First-principles data

We ran DFT (PBEsol) on RbLaO<sub>2</sub> (P6<sub>3</sub>/mmc) (remark: without LO-TO splitting) and found that its highest Γ-point phonon frequency is 428 1/cm.